[WO2(O2)(OH)]− in water, roughly trigonal bipyramidal, singlet, ligand bound by 2 O; ligand, in any protonation state: peroxide by B3LYP-D4/C-PCM with 12 explicit outer waters → W–O(ligand) distance (mean) 1.971 Å, mean W–O(oxido) bond length 1.757 Å, mean W–O(hydroxido) bond length 1.893 Å, number of hydrogen bonds donated to outer-sphere water molecules 1, hydrogen-bond number N_HB (donor: outer waters, acceptor: solute) 6